DFT results

With GGA-PBE, we obtain for ScZrTiTaO8 (I-4) (remark: doubtful: the cell and its end members may not have kept one structure) a ΔE_mix vs. I-4 ScTi2TaO8 and I-4 ScZr2TaO8 of 19.09 meV/atom.